Computed values

With harmonic transition-state theory on r2SCAN+rVV10//rev-vdW-DF2, we obtain for the reaction Rh(Me-amd)(CO)2* → Rh(Me-amd)(CO)* + CO* on Rh(111) precovered with 23.5 B per nm² (1.57 nm² cell, Me-amd: N,N'-dimethylacetamidinate) (remark: the same calculation in rev-vdW-DF2 missed its lab check on clean surfaces' barriers; the surface itself rearranges; an adsorbed state may be short-lived; the layer has a lower arrangement that the search missed; the search may have missed a lower arrangement of the layer; the slab's lower magnetic state isn't used; may be too fast, as any rise to the separated fragments isn't counted) a log10 of the forward rate constant in s⁻¹ at 200 °C of 2.2, a log10 of the forward rate constant in s⁻¹ at 300 °C of 4.7 and a log10 of the forward rate constant in s⁻¹ at 400 °C of 6.5.
Calculations on CH$_3$CH(CH$_2$)CH$_3$* → CH$_3$C(CH$_2$)CH$_3$* + H*, Al/Cu-terminated θ-CuAl$_2$(101) with rev-vdW-DF2 (remark: this method missed its lab check) yield a forward barrier E$_a$,fwd, referenced to the adsorbed reactant of 1.03 eV.
Calculations on the O$_3$ adsorption complex on clean Ru(10$\bar{1}$0) (undissociated, 1.09 molecules/nm²) with rev-vdW-DF2 (remark: the same calculation in r2SCAN+rVV10 missed its lab check; at best metastable, as a reacted form is lower in r2SCAN+rVV10) yield a ΔE$_{ads}$ (negative means binding) of -3.86 eV.
With PBEsol on HSE06 geometries, we obtain for a complex of substitutional C on the O site and substitutional Mg on the Al site (C$_\text{O}$–Mg$_\text{Al}$) in alpha-Al$_2$O$_3$ (charge 0, spin 1/2, about C1 symmetry, nucleus: Al with 6 O at 1.83 to 1.98 Å, 2.88 Å from the atom with the most spin) (remark: the isotropic part lacks core polarization) an isotropic component of the aluminum-27 hyperfine interaction of 22.9 MHz and a b(²⁷Al) = (A$_∥$ − A$_{iso}$)/2 of 1.81 MHz.
Calculations on the homogeneous gas-phase protolytic reaction between SiHCl$_3$ and HBr producing SiHBrCl$_2$ and HCl with CCSD(T)//ωB97X-D3(BJ) (remark: the same calculation in ωB97M-V missed its lab check on activation energies; its basis overbinds saddles with such heavy atoms, so the barrier is probably too low) yield a singlet TS enthalpy relative to isolated reactants (T = 298 K) of 163.5 kJ/mol.
With harmonic transition-state theory on RPBE//rev-vdW-DF2, we obtain for SiH$_2$I$_2$(ads) → SiHI$_2$(ads) + H(ads) on Si-terminated Mo$_3$Si(110), PF$_3$-precovered at 3.7 nm⁻² (periodic surface cell of 1.35 square nanometres) (remark: the layer rearranges into a higher form than its reference, and a lower one may exist; an adsorbed state may be short-lived; the saddle is mainly another motion than the bond's breaking) a log10 of the reverse rate constant in s⁻¹ at 300 °C, per site at unit coverages of 8.3.
Calculations on the dissociation of adsorbed SiH$_2$I$_2$ into adsorbed SiH$_2$I and I on Br-covered, Si-terminated tetragonal WSi$_2$(112) (6.4 Br nm⁻²) (periodic surface cell of 1.24 square nanometres) with harmonic transition-state theory on rev-vdW-DF2 (remark: this method missed its lab check on clean surfaces' barriers; the surface itself rearranges; the layer has a lower arrangement that the search missed; the layer rearranges into a higher form than its reference, and a lower one may exist) yield a log10 of the forward rate constant in s⁻¹ at 200 °C of -7.6, a log10 of the forward rate constant in s⁻¹ at 300 °C of -4.2 and a log10 of the forward rate constant in s⁻¹ at 400 °C of -1.8.
Calculations on a complex of substitutional F on the O site and substitutional F on the O site (F$_\text{O}$–F$_\text{O}$) in o-HfO$_2$ in Pca2$_1$, no. 29 (charge -1, spin 1/2, on the O site with 3 Hf at a mean 2.10 Å and the O site with 4 Hf at a mean 2.18 Å, about C1 symmetry, nucleus: Hf with 7 O at 2.03 to 2.27 Å, 5.87 Å from the atom with the most spin) with r2SCAN on HSE06 geometries (remark: hardly checked against measurements for such a metal; this charge is never the stable one; the electron may be partly the host's own; the orbital term is left out, and may be large; the isotropic part lacks core polarization) yield an A$_{iso}$(¹⁷⁷Hf) of 8.93 MHz and a dipolar ¹⁷⁷Hf hyperfine coupling constant T (A∥ = a$_{iso}$ + 2T) of 0.30 MHz.
With rev-vdW-DF2, we obtain for the transition state for H diffusion into the ferromagnetic Ni(111) surface (most weakly bound H adatom at a coverage of 14.7 atoms/nm² (7 per cell), the rest remaining adsorbed, between its most stable surface site and its most stable subsurface site within 2.15 Å of the surface) (remark: the saddle leads to a state with another adatom moved) a height of the hydrogen atom over the uppermost atoms of the pristine surface of -0.18 Å, a d$_{min}$(H–Ni) of 1.55 Å, a shortest distance from this hydrogen atom to another hydrogen atom of the layer of 2.71 Å, a Bader charge on H of -0.22 e and a ΔM$_{slab}$ of -3.9 μB.
With PBEsol ΔSCF on r2SCAN geometries, we obtain for a complex of substitutional La on the Zr site and substitutional P on the Si site (La$_\text{Zr}$–P$_\text{Si}$) in zircon (ZrSiO$_4$) (charge 0, atom: O with 1 P at 1.55 Å and 2 Zr at 2.22 to 2.31 Å, 1.5 Å from the defect) (remark: such values missed their lab check) a ΔBE(O 1s) vs. defect-free bulk of 0.99 eV.
Calculations on an O atom (neighbours Zn at 2.00 Å (which has 3 O), Zn at 2.10 Å (4 O), In at 2.10 Å (4 O), In at 2.35 Å (5 O); 2.47 Å from the defect) at an O vacancy holding two H (charge 0; as two H on metals; the missing O was bonded to 1 In, 1 Ga and 1 Zn; nearest metals Ga at 1.8 Å, Zn at 1.9 Å, In at 2.2 Å, Ga at 3.2 Å and Ga at 3.5 Å) in amorphous In-Ga-Zn oxide (In:Ga:Zn = 3:2:1) with HSE06 on r2SCAN geometries (remark: such values missed their lab check; a learned potential made the glass; the sign means little, as η is near 1) yield a ¹⁷O C_Q of 1.12 MHz and an EFG asymmetry parameter η of 0.95.
With r2SCAN+rVV10//rev-vdW-DF2, we obtain for SiH$_2$I$_2$* ⟶ SiHI$_2$* + H* on a 5.1 nm⁻² F-precovered, Si-terminated PtSi(011) surface (b < a < c) (periodic surface cell of 1.58 square nanometres) (remark: the same calculation in rev-vdW-DF2 missed its lab check on clean surfaces' barriers; any barrier to entering the layer is left out) an apparent activation energy relative to the gas-phase reactant of -0.09 eV.
With r²SCAN, we obtain for niobium-doped cubic SrTiO$_3$ (space group Pm-3m), 6.25% Ti-site substitution, 1.0×10²¹ cm⁻³ (periodically repeated neutral dopants, lattice constants fixed at the undoped r2SCAN values, no SOC) (remark: the same calculation in HSE06 missed its lab check; forms that distort the whole host were lower) an E$_F$ relative to the VB edge of 2.532 eV, an optical (conductivity) effective mass of electrons of 0.718 m₀ and a bare plasma energy of 1.42 eV.
Calculations on Cd-doped 4H-SiC (P6₃mc, 1.3×10²¹ cm⁻³, 2.78% of C sites substituted) (periodic neutral impurity centers of 3m symmetry, hexagonal site with a first shell of 4 Si, pristine r2SCAN lattice vectors, non-SOC calculation) with LAK on r2SCAN geometries (remark: not checked against measurements; another form is close in energy, and other methods may prefer it) yield a theoretical change in E$_g$ with doping (host-like valence edge to host-like conduction edge) of 0.208 eV.
With rev-vdW-DF2, we obtain for cluster of 3 Re atoms on freestanding single-layer MoS$_2$ with one S vacancy per 16 top-layer S sites (lowest-energy geometry found, no chemical reaction with the support) (remark: the same calculation in r2SCAN+rVV10 missed its lab check; each separated part has a vacancy of its own; rests on an intact structure that is metastable against reacting with the surface; the flat form isn't level) an island binding energy per atom with respect to well-separated adatoms (> 0 if bound) of 0.33 eV and an energy required to detach a single atom from the cluster onto the bare surface as an isolated adatom of 0.55 eV.
With B2GP-PLYP-D3(BJ)//ωB97X-D3(BJ), we obtain for gaseous TeMe(NHtBu) (name: (tert-butylamido)(methyl)tellurium) (remark: not checked against measurements; the ion is at best metastable) an adiabatic ionisation potential (AIP) of 7.07 eV.